DFT results

formula & symmetry & case & functional & remark & hole effective mass (harmonic mean over directions) [m0] \\
\hline
willemite-II Si3N4 & I-43d & +1.5% uniaxial strain along [001] & GFN1-xTB (tight binding) & doubtful & 2.428 \\